DFT results

Q: What does PBEsol give for Ba2Sr2AsSbCl2 (#10)?
A: The shear modulus (Hill average) is 15.28 GPa, the Young's modulus (Hill average) is 38.36 GPa, the Poisson's ratio (Hill average) is 0.255, the longitudinal speed of sound in a polycrystal is 3.287 km/s and the transverse speed of sound in a polycrystal is 1.885 km/s.

Task: estimate the PBEsol result for SrPtTeO6 (#149) (-1.5% equibiaxial strain in (0001)) (remark: without LO-TO splitting).
Answer: highest zone-center phonon frequency 663 cm⁻¹